| formula | symmetry | functional | result |
|---|---|---|---|
| Sc<sub>2</sub>WO<sub>6</sub> | P4<sub>2</sub>/mnm | r²SCAN | electron effective mass for density of states calculations 5.7 m₀; N<sub>c</sub> at 300 K 3.4e+20 cm^-3; energy of the next conduction band above the lowest one 0.06 eV; m<sub>h</sub>* 2.1 m₀; effective hole mass for density of states calculations 2.2 m₀; N<sub>v</sub> at 300 K 7.9e+19 cm^-3 |
| NaSr<sub>2</sub>TcH<sub>6</sub> | Fm-3m | r²SCAN | electron effective mass for density of states calculations 2.0 m₀; N<sub>c</sub> at 300 K 6.8e+19 cm^-3; energy of the next conduction band above the lowest one 0.83 eV; m<sub>h</sub>* 11 m₀; effective hole mass for density of states calculations 34 m₀; N<sub>v</sub> at 300 K 4.9e+21 cm^-3 |
| RbSbBrF<sub>3</sub> | P-1 | r²SCAN | electron effective mass for density of states calculations 1.0 m₀; N<sub>c</sub> at 300 K 2.7e+19 cm^-3; energy of the next conduction band above the lowest one 0.61 eV; m<sub>h</sub>* 5.2 m₀; effective hole mass for density of states calculations 9.5 m₀; N<sub>v</sub> at 300 K 7.4e+20 cm^-3 |
| Ba<sub>2</sub>Ti<sub>3</sub>Ir<sub>4</sub>O<sub>18</sub> | P2<sub>1</sub>/c | r²SCAN | electron effective mass for density of states calculations 14 m₀; N<sub>c</sub> at 300 K 1.4e+21 cm^-3; splitting between the lowest CB and the next like-spin CB 0.00 eV; m<sub>h</sub>* 4.5 m₀; effective hole mass for density of states calculations 6.8 m₀; N<sub>v</sub> at 300 K 4.5e+20 cm^-3 |
| CoGeF<sub>6</sub> | R-3 | r²SCAN+U | electron effective mass for density of states calculations 33 m₀; N<sub>c</sub> at 300 K 4.7e+21 cm^-3; splitting between the lowest CB and the next like-spin CB 0.28 eV; m<sub>h</sub>* 42 m₀; effective hole mass for density of states calculations 32 m₀; N<sub>v</sub> at 300 K 4.5e+21 cm^-3 |
| PbZnMnF<sub>6</sub> | P-31c | r²SCAN+U | electron effective mass for density of states calculations 0.39 m₀; N<sub>c</sub> at 300 K 6.1e+18 cm^-3; splitting between the lowest CB and the next like-spin CB 1.07 eV; energy of the opposite-spin conduction band minimum above the CBM 0.21 eV; m<sub>h</sub>* 4.1 m₀; effective hole mass for density of states calculations 3.3 m₀ |
| pyrite-type ZnSe<sub>2</sub> | - | r²SCAN | electron effective mass for density of states calculations 1.9 m₀; N<sub>c</sub> at 300 K 6.5e+19 cm^-3; energy of the next conduction band above the lowest one 0.35 eV; m<sub>h</sub>* 0.44 m₀; effective hole mass for density of states calculations 1.6 m₀; N<sub>v</sub> at 300 K 5.1e+19 cm^-3 |
| KSnBr<sub>3</sub> | Cmcm | r²SCAN+rVV10 | electron effective mass for density of states calculations 1.1 m₀; N<sub>c</sub> at 300 K 2.7e+19 cm^-3; energy of the next conduction band above the lowest one 0.00 eV; m<sub>h</sub>* 0.61 m₀; effective hole mass for density of states calculations 0.98 m₀; N<sub>v</sub> at 300 K 2.4e+19 cm^-3 |
| Rb<sub>4</sub>Ac<sub>3</sub>PuO<sub>8</sub> | R-3m | r²SCAN | electron effective mass for density of states calculations 0.30 m₀; N<sub>c</sub> at 300 K 4.1e+18 cm^-3; splitting between the lowest CB and the next like-spin CB 0.13 eV; energy of the opposite-spin conduction band minimum above the CBM 0.07 eV; effective hole mass for density of states calculations 10 m₀; N<sub>v</sub> at 300 K 8.3e+20 cm^-3 |
| Fe<sub>5</sub>Sb(PO<sub>4</sub>)<sub>6</sub> | P1 | r²SCAN+U | electron effective mass for density of states calculations 18 m₀; N<sub>c</sub> at 300 K 1.9e+21 cm^-3; splitting between the lowest CB and the next like-spin CB 0.01 eV; energy of the opposite-spin conduction band minimum above the CBM 0.08 eV; effective hole mass for density of states calculations 17 m₀; N<sub>v</sub> at 300 K 1.8e+21 cm^-3 |
| HgZnTe2 | Pmn21 | r²SCAN+rVV10 | electron effective mass for density of states calculations 0.058 m₀; N<sub>c</sub> at 300 K 3.5e+17 cm^-3; energy of the next conduction band above the lowest one 0.52 eV; m<sub>h</sub>* 0.34 m₀; effective hole mass for density of states calculations 0.56 m₀; N<sub>v</sub> at 300 K 1.1e+19 cm^-3 |
| Na6MgF8 | Fm-3m | r²SCAN | electron effective mass for density of states calculations 0.60 m₀; N<sub>c</sub> at 300 K 1.2e+19 cm^-3; energy of the next conduction band above the lowest one 4.24 eV; m<sub>h</sub>* 15 m₀; effective hole mass for density of states calculations 31 m₀; N<sub>v</sub> at 300 K 4.3e+21 cm^-3 |
| rhombohedral CoZrF<sub>6</sub> | - | r²SCAN+U | electron effective mass for density of states calculations 15 m₀; N<sub>c</sub> at 300 K 1.5e+21 cm^-3; splitting between the lowest CB and the next like-spin CB 0.78 eV; m<sub>h</sub>* 48 m₀; effective hole mass for density of states calculations 29 m₀; N<sub>v</sub> at 300 K 4e+21 cm^-3 |
| CoFeSe<sub>2</sub> | P-4m2 | r²SCAN+rVV10 | electron effective mass for density of states calculations 10 m₀; N<sub>c</sub> at 300 K 8.1e+20 cm^-3; splitting between the lowest CB and the next like-spin CB 0.00 eV; m<sub>h</sub>* 1.3 m₀; effective hole mass for density of states calculations 1.4 m₀; N<sub>v</sub> at 300 K 4.3e+19 cm^-3 |
| C<sub>6</sub>H<sub>8</sub>F<sub>5</sub>NS | P-1 | r²SCAN+rVV10 | electron effective mass for density of states calculations 7.8 m₀; N<sub>c</sub> at 300 K 5.5e+20 cm^-3; energy of the next conduction band above the lowest one 0.19 eV; m<sub>h</sub>* 43 m₀; effective hole mass for density of states calculations 17 m₀; N<sub>v</sub> at 300 K 1.7e+21 cm^-3 |
| YAcO₂S | P4mm, tetragonal | r²SCAN | electron effective mass for density of states calculations 1.5 m₀; N<sub>c</sub> at 300 K 4.4e+19 cm^-3; energy of the next conduction band above the lowest one 0.39 eV; m<sub>h</sub>* 1.3 m₀; effective hole mass for density of states calculations 2.3 m₀; N<sub>v</sub> at 300 K 8.7e+19 cm^-3 |